First-principles data

HSE06 hybrid DFT gives Cs2SH2Br4 (I4/mmm) a mean atomic volume of 33.8 Å³/atom.